Simulation summary

Compound & System & Functional & Remark & Result & experiment \\
\hline
K on H-terminated diamond(111) & - & r²SCAN with HSE06 band edges & this method failed its lab check & electron Schottky barrier 3.15 eV; hole Schottky barrier 2.15 eV & - \\
hexagonal BN (0001) grown on trigonal BaMg₂Bi₂ (0001) & - & r²SCAN+rVV10 & - & work of interfacial separation 0.33 J/m2; shortest distance across the interface 2.89 angstrom; interfacial dipole -0.96 eV & - \\
HfNi2Si2 on GaN(10-10) & - & r²SCAN with HSE06 band edges & this method failed its lab check & electron Schottky barrier 0.74 eV; hole Schottky barrier 2.41 eV & - \\
trigonal TiTe₂ (0001) on cubic ScPtSb (110) & - & r²SCAN+rVV10 with HSE06 band edges & this method failed a lab check: a barrier's change between two metals on one substrate & electron Schottky barrier 0.94 eV; hole Schottky barrier -0.17 eV & - \\
amorphous Tm2O3 on monolayer MoS2 & - & dielectric-dependent PBE0 & a learned potential made the glass; this method failed its lab check; 4f levels left out & theoretical band-gap energy of the gate insulator 5.656 eV & - \\
rhombohedral YOF (011̄2) grown on 3C-Ag (111) & - & r²SCAN+rVV10 & an idealized interface; this method failed its lab check & frozen-ion inverse interfacial capacitance 1.8 m²/F; EOT increase with ions held fixed 0.6 angstrom & - \\
Fm-3m LiF(100) on F-43m GaP(100) & - & r²SCAN+rVV10 & - & work of interfacial separation 0.39 J/m2; shortest distance across the interface 2.19 angstrom; interfacial dipole -1.46 eV & - \\
Ti₃Rh₅/ZnO (101̄0) stack & - & r²SCAN with HSE06 band edges & this method failed its lab check & electron Schottky barrier -0.18 eV; hole Schottky barrier 2.68 eV & - \\
Mg/AlAs (001) stack & - & r²SCAN with HSE06 band edges & this method failed a lab check: a barrier's change between two contacts on one III–V crystal; this method failed a lab check: a barrier's change between two nitrides or other such compounds on Si or Ge & electron Schottky barrier 0.76 eV; hole Schottky barrier 1.23 eV & - \\
monoclinic Hf₂Te (001) grown on trigonal HfS₂ (0001) & - & r²SCAN+rVV10 & this method failed a lab check: work of separation & work of interfacial separation 0.77 J/m2 & - \\
F-43m CdSe(110) on I-42d CuAlTe2(110) & - & r²SCAN+rVV10 & - & work of separation (WoS) 1.01 J/m2; minimum film–substrate interatomic distance 2.39 angstrom; interfacial dipole -0.08 eV & - \\
α-CaF₂ (110) grown on tetragonal CdZnTe₂ (100) [zincblende (110)] & - & r²SCAN+rVV10 & - & work of interfacial separation 0.27 J/m2; shortest distance across the interface 2.26 angstrom; interfacial dipole -1.28 eV & - \\
orthorhombic Sb₂S₃ (100)/cubic BaF₂ (111) heterojunction & - & r²SCAN+rVV10 with HSE06 band edges & - & band offset VBM(Sb₂S₃) − VBM(BaF₂) 3.43 eV; band offset CBM(Sb₂S₃) − CBM(BaF₂) -3.62 eV & - \\
Ni (111)/β-gallia-type Ga₂O₃ (010) & - & r²SCAN+rVV10 with HSE06 band edges & - & electron Schottky barrier 1.28 eV & Ni on Ga2O3: Schottky barrier for electrons = 1.13 eV (film, XPS) \\
cubic ScAl₃ (100) grown on tetragonal LaOBr (001) & - & r²SCAN+rVV10 & - & shortest distance across the interface 2.76 angstrom; interfacial dipole 0.38 eV & - \\
GaAs₀.₉₃₇₅P₀.₀₆₂₅/In₀.₆₂₅Ga₀.₃₇₅As₀.₂₅P₀.₇₅ heterostructure on a (001) GaAs₀.₉₃₇₅P₀.₀₆₂₅ substrate & - & HSE06 + spin-orbit coupling & - & band offset CBM(In₀.₆₂₅Ga₀.₃₇₅As₀.₂₅P₀.₇₅) − CBM(GaAs₀.₉₃₇₅P₀.₀₆₂₅) -0.134 eV; band offset VBM(GaAs₀.₉₃₇₅P₀.₀₆₂₅) − VBM(In₀.₆₂₅Ga₀.₃₇₅As₀.₂₅P₀.₇₅) 0.185 eV; theoretical E_g(GaAs₀.₉₃₇₅P₀.₀₆₂₅) 1.385 eV; theoretical E_g(In₀.₆₂₅Ga₀.₃₇₅As₀.₂₅P₀.₇₅) 1.435 eV & - \\
hexagonal Co (0001) grown on B3 AlSb (110) & - & r²SCAN+rVV10 & this method failed a lab check: work of separation & work of interfacial separation 2.04 J/m2 & - \\
Fm-3m GeTe(100) on P63/mmc GaS(0001) & - & r²SCAN+rVV10 with HSE06 band edges & - & band offset VBM(GeTe) − VBM(GaS) 1.71 eV; band offset CBM(GeTe) − CBM(GaS) -0.29 eV & - \\
In0.125Al0.8125Ga0.0625As/AlAs0.8125Sb0.1875 on InP(001) & - & HSE06 + spin-orbit coupling & - & band offset CBM(AlAs₀.₈₁₂₅Sb₀.₁₈₇₅) − CBM(In₀.₁₂₅Al₀.₈₁₂₅Ga₀.₀₆₂₅As) -0.072 eV; band offset VBM(In₀.₁₂₅Al₀.₈₁₂₅Ga₀.₀₆₂₅As) − VBM(AlAs₀.₈₁₂₅Sb₀.₁₈₇₅) -0.113 eV; theoretical E_g(In₀.₁₂₅Al₀.₈₁₂₅Ga₀.₀₆₂₅As) 1.677 eV; theoretical E_g(AlAs₀.₈₁₂₅Sb₀.₁₈₇₅) 1.491 eV & - \\
crystalline Ag₃Ir/ZrO₂ stack, with 2 O/nm² at the interface & - & r2SCAN & a learned potential made the glass & work function of the metal surface exposed by separating the interface 5.627 eV; work of separation W_sep without relaxation 1.738 J/m2 & - \\
Ge-doped type-B NiSi₂/Si(111) interface (Ge on Si site) & at a coverage of 1.95 × 10¹⁴ atoms cm⁻² & r2SCAN & an idealized interface; this method failed its lab check & interfacial segregation energy (Si bulk reference) -0.01 eV; bulk-to-interface segregation energy ΔE_seg (NiSi₂ bulk reference) -0.48 eV; dopant energy difference (NiSi₂ interior minus Si interior) 0.47 eV; ΔΦ_Bn (doped − undoped) -0.01 eV & - \\
GaW/HfSiO₄ stack & - & r²SCAN with HSE06 band edges & a learned potential made the glass; doubtful & hole Schottky barrier 4.532 eV & - \\
MoP/H-terminated diamond (001) stack & - & r2SCAN & - & interfacial energy per unit area (γ_int) 1.98 J/m2 & - \\
tetragonal Ba₃In₂O₆ (001) grown on cubic Rb₂Te (110) & - & r²SCAN+rVV10 & - & work of interfacial separation 0.42 J/m2; shortest distance across the interface 2.85 angstrom; interfacial dipole -0.60 eV & - \\